Simulation summary

r2SCAN+rVV10 predicts that bare Mo(211) following sulfur adsorption, 16.5 × 10¹⁴ cm⁻² S added (in-plane supercell area: 0.97 nm2) (remark: a rebuilt layer, which a real surface needn't reach; from a provisional projection; r2SCAN+rVV10's magnetism here may be an artefact) has an average back-bond ICOHP to Mo before surface modification (bonds that stay intact, surface Mo that receives 1 added S) of -1.93 eV and a mean ICOHP of remaining molybdenum–molybdenum back bonds after the modification at surface Mo attached to 1 added S of -1.95 eV.

PBE0-D3(BJ)/SMD//B3LYP-D4 predicts that the aqueous-phase indium–arsenic bond oxidation of In(OH)<sub>2</sub>(H<sub>2</sub>O)-AsH<sub>2</sub> (a model cluster for InAs) with H<sub>2</sub>O<sub>2</sub> as the oxidizing agent and H<sub>3</sub>O⁺ present (3 additional explicit water molecules, 1 M preassociated etchant, stepwise oxidation) (remark: this method missed its lab check; B3LYP-D4 and ωB97M-V disagree, so the saddle may be misplaced; the metal has fewer neighbors than in many solids, so may react far more easily than its film; the metal may hold too few waters; ωB97M-V's barriers on metals are below measured ones) has a Δ‡G at 25 °C (greatest increase from the reactants or any preceding local minimum) of 90.6 kJ/mol and a log₁₀(k<sub>TST</sub>/s⁻¹) per bond (25 °C, [preassociated etchant] = 1 M) of -3.1.

r2SCAN on r2SCAN+rVV10 geometries predicts that an O atom (in C2H3O2; bonded to C; accepting 2 H bonds from O) of reacted acetic acid (split into C2H3O2 (on Zr) and H (on O)) on hydroxylated m-ZrO<sub>2</sub>(001) at a bridging OH coverage of 7.5 nm⁻² (surface coverage 0.93 nm⁻²) (remark: other products may be lower) has a ground-state partial charge on O from Bader analysis of -1.24 e, a Bader charge on O in the core-hole state, including the charge of the hole of -0.71 e and a gain in QTAIM electron population of the adsorbate due to the core hole (exaggerates the charge transfer) of 0.18.

rev-vdW-DF2 predicts that the transition-state structure for Cl diffusing into Al<sub>3</sub>Sc(111) (Al/Sc termination) (1.1 Cl per nm², connecting the most stable surface site and the most stable site between 2.15 and 4.3 Å deep) (remark: the saddle leads to a state with a displaced host atom) has a Cl vibrational frequency (lower of two transverse modes, frozen lattice) of 203 cm-1 and a Cl vibrational frequency (higher of two transverse modes, frozen lattice) of 277 cm-1.

r2SCAN-D4//ωB97X-D3(BJ) predicts that the gas-phase dissociative ionization e⁻ + Nb(O)Et3 → Nb(O)Et2⁺ + C2H5 + 2 e⁻ (remark: not checked against measurements) has a 0 K thermochemical limit for the reaction of 8.86 eV.

harmonic transition-state theory on RPBE//rev-vdW-DF2 gives the reaction SiH<sub>3</sub>Cl* → SiH<sub>3</sub>* + Cl* on Si-terminated IrSi(011) (axes b < a < c) precovered with 7.6 Si per nm² (periodic surface cell of 1.57 square nanometres) (remark: the surface itself rearranges) a log10 of the reverse rate constant in s⁻¹ at 300 °C, per site at unit coverages of -1.7.

LAK on r2SCAN geometries gives a Zn atom (bonded to 4 O; 3.22 Å from the defect) at an O vacancy with one H 3.9 Å away (charge -1; as H on metal; the missing O was bonded to 3 Ga; the metals nearest to the vacant site are Ga at 1.3 Å, Ga at 1.5 Å, Zn at 1.8 Å, Zn at 3.2 Å and Zn at 3.3 Å) in amorphous oxide of Ga and Zn in the atomic ratio 1:1 (remark: such values missed their lab check; a learned potential made the glass; metals trap two of the electrons) a ⁶⁷Zn C_Q of -13.2 MHz.

rev-vdW-DF2 on r2SCAN+rVV10 geometries gives one NO molecule in amorphous TiSi2O6 (remark: not checked against measurements; a learned potential made the glass; the search can miss sites where the gas takes an electron or reacts; in some cells counted from a lower form of the glass) a solution energy at the most stable site (relative to the free gas, negative if bound, median of 5 cells) of -0.38 eV.

r2SCAN+rVV10 gives the nonpolar orthorhombic Pbcn polymorph of Hf<sub>0.5</sub>Zr<sub>0.5</sub>O<sub>2</sub> at cation fractions of 6.25% Mg and 6.25% W (cell and ions relaxed to zero stress, single Hf<sub>14</sub>Zr<sub>14</sub>Mg<sub>2</sub>W<sub>2</sub>O<sub>64</sub> SQS cell) (remark: not checked against measurements) an energy referenced to the polar Pca21 structure of 54.8 meV per formula unit.

r2SCAN with semicore states gives a Ga atom (bonded to 4 O at 1.85 to 1.93 Å) in amorphous In-Ga-Zn-O (In:Ga:Zn = 1:4:1) (melt-quench model no. 8, without defects) (remark: such values missed their lab check; a learned potential made the glass) a ⁷¹Ga quadrupolar coupling constant C_Q of 15.1 MHz.

ωB97M-V//ωB97X-D3(BJ) gives the gas-phase dissociation W(CO)4(NMe3)⁻ → W(CO)3(NMe3)⁻ + CO (remark: not checked against measurements) a ΔE of dissociation at 0 K of 2.10 eV.

CCSD(T)//ωB97X-D3(BJ) gives the gas-phase dissociative electron attachment e⁻ + GeMe3(iPr) → GeMe2(iPr) + CH3⁻ (remark: not checked against measurements) a 0 K thermochemical limit for the reaction of 3.42 eV.

r²SCAN predicts that an N vacancy with added H near the interface of Si<sub>3</sub>N<sub>4</sub> on the polar faces of Al<sub>0.25</sub>Ga<sub>0.75</sub>N (a-Si<sub>3</sub>N<sub>4</sub>, 1.2 Å from interface 1 on metal-polar Al<sub>0.25</sub>Ga<sub>0.75</sub>N(0001)) (remark: one site in one model; the passivant doesn't stay bonded at the defect; its depth differs with its charge; this method missed its lab check) has a d(N-H), q = +2 of 1.031 Å, a harmonic N-H stretch wavenumber, charge state +2 of 3146 cm-1, an anharmonic ν(N-H), q = +2 of 2884 cm-1, a harmonic ω(N-D) at charge state +2 of 2298 cm-1 and an anharmonic N-deuterium stretching vibrational frequency in the +2 charge state of 2160 cm-1.

rev-vdW-DF2 predicts that an ordered monolayer of the carboxylic acid C8H8O2 (R-COOH → RCOO* + ½ H2, R = benzyl) on pristine Ir(111) (remark: this kind of calculation missed its lab check) has a surface coverage that minimizes the energy per molecule (out of 3.93, 4.49 and 5.24) of 3.93 molecules/nm².

r²SCAN predicts that a vacancy–hydrogen defect pair (Vac<sub>Si</sub>–H<sub>i</sub>) in β-Si<sub>3</sub>N<sub>4</sub> (μ<sub>tot</sub>(q = -1) = 0 μB, μ<sub>tot</sub>(q = -2) = 1 μB, q = -1 in a metastable atomic configuration) (remark: a lower electronic state was found; one charge is never the lowest (negative U)) has a total mass-weighted distortion ΔQ (-1/-2) of 0.45 amu^½ Å and a largest single-atom relaxation between charge states -1 and -2 of 0.03 Å.

PBEsol on r2SCAN geometries predicts that the recoil ejection of Hf from the surface of pristine (-111) facet of m-HfO<sub>2</sub> (kick 25° from the outward normal at a random open azimuth to the Hf atom with 6 Hf-O bonds to the surface, 0.91 Å below the highest atom, 1.31 nm² cell at 0 K) (remark: not checked against measurements) has a frozen-geometry removal energy E<sub>rem</sub> of neutral Hf of 24.70 eV.

DD-r2SCAN gives a tin–tungsten defect pair (SnIn–WIn) in InGaZnO<sub>4</sub> (P2/m) (ordered cations, on the In site with 6 O neighbours (mean 2.19 Å) and the In site with 6 O neighbours (mean 2.19 Å), spin 1 μB at q = +3 and 2 μB at q = +2, metastable configuration at q = +3) (remark: the pair isn't bound at some charges; from an extrapolated curve; such barriers missed their lab check, and real ones can be far lower) a classical activation energy for electron capture at charge +3, from the CC diagram of 0.03 eV and a ΔE<sub>b</sub> for hole capture, q = +2 (classical, from potential energy curves along the configuration coordinate) of 0.85 eV.

r²SCAN predicts that a phosphorus–fluorine defect pair (P<sub>Ge</sub>–F<sub>i</sub>) in zinc-blende SiGe (C_3v configuration, 0 charge state, in the ordered alloy) has a F–Si bond length at the defect (64-site supercell, single k-point) of 1.763 Å, a ⟨d(P–Si)⟩ (defect P, 3 neighbors, 64-site cell, 1 k-point) of 2.342 Å and a total magnetic moment (spin contribution) of 0 Bohr magnetons.

ωB97M-V//r2SCAN+rVV10 gives the reaction GaI2* + F* → GaFI2(g) at the added Ga atom (originally bonded to 6 F) on (01-12) GaF<sub>3</sub> with one additional GaF<sub>3</sub> unit (in-plane supercell area: 2.01 nm2) (remark: not checked against measurements) an energy to desorb the etch product of 2.49 eV.

r²SCAN gives an O atom (neighbours Zn at 1.90 Å (which has 4 O), Zn at 1.91 Å (4 O), Zn at 1.92 Å (4 O); 2.16 Å from the defect) at an O vacancy (charge 0; the missing O was bonded to 2 In and 2 Zn; nearest metals Zn at 2.1 Å, Zn at 2.2 Å, In at 2.3 Å, In at 2.6 Å and Zn at 3.3 Å) in amorphous In-Zn oxide (In:Zn = 1:2) (remark: not checked against measurements; a learned potential made the glass; with the core hole its sign may differ) a ΔE<sub>B</sub>(O 1s, initial state) with respect to the pristine-film O average of -0.50 eV and an O 1s binding energy shift in the initial-state approximation, relative to the same atom without the defect of -0.68 eV.

r²SCAN gives a Ga dangling bond with three N back-bonds plus an added O atom near the interface between Al<sub>2</sub>SiO<sub>5</sub> and GaN(0001) (0.8 Å from the Al<sub>2</sub>SiO<sub>5</sub>/Ga-face GaN(0001) interface (interface 1), on the GaN side) (remark: one site in one model; shallow levels aren't counted; a lower structure may be missing; the passivant also bonds to other atoms; includes a wider rearrangement of the stack) a stable charge state at the VBM of GaN of 1 e and a stable defect charge state at E<sub>F</sub> = E<sub>C</sub> of GaN of -1 e.

PBE0-D3(BJ) on r2SCAN+rVV10 geometries gives the reaction Si-O + H2 → Si-H + H-O of one molecule with one Si-O bond in amorphous phase of MgSiO<sub>3</sub> (one bond selected for low product energy, r = 1.62 Å, CN(attacked Si) = 4 O, CN(leaving O) = 1 Si + 2 Mg, angles to the bond at the leaving atom 91° and 170°) (remark: a learned potential made the glass) a calculated E<sub>g</sub> (Γ point, unreacted cell without the molecule) of 6.18 eV, a calculated zone-center band gap of the supercell with the intact molecule next to the reaction site of 6.00 eV, a calculated band gap E<sub>g</sub> at Γ for the transition structure of 5.61 eV and a calculated Γ-point band gap of the product supercell of 6.47 eV.

r²SCAN gives a carbon–lanthanum defect pair (CO–LaZr) in HfZrO<sub>4</sub> (Pc) (polar orthorhombic, layer-by-layer Hf/Zr ordering on (001), defect charge +1, O site (nearest neighbors: 2 Hf at 2.13–2.25 Å, 2 Zr at 2.13–2.26 Å)) (remark: such values missed their lab check) an initial-state O 1s BE shift vs. pristine bulk (one atom at 2.4 Å from the defect center, lower-valued of 2 distinct environments there) of -0.07 eV, an initial-state O 1s core-level binding energy shift relative to the pristine crystal for an atom 2.4 Å from the defect center (higher value of 2 inequivalent site types at that distance) of 1.69 eV, an initial-state O 1s core-level binding energy shift relative to the pristine crystal for an atom 2.5 Å from the defect center of 0.12 eV, an initial-state O 1s core-level binding energy shift relative to pristine bulk for an atom 2.7 Å from the defect center (3rd highest value among 3 inequivalent site types at that distance) of -0.14 eV, an oxygen 1s initial-state chemical shift in binding energy, referenced to the perfect lattice, for the atom with the 2nd highest value among 3 distinct kinds lying 2.7 Å from the centre of the defect of 0.41 eV and an initial-state O 1s BE shift vs. pristine bulk (one atom at 2.7 Å from the defect center, highest-valued of 3 distinct environments there) of 1.73 eV.

r²SCAN gives F trapped at a vacancy of N in NbN (P-6m2) (F next to 6 Nb and 8 N) (remark: not checked against measurements) a ZPE-uncorrected E<sub>bind</sub>(F_i–vacancy) with attraction taken as positive of 3.84 eV and a binding energy E<sub>b</sub> between the vacancy and the F interstitial (zero-point vibrations included, positive if binding is favourable) of 3.89 eV.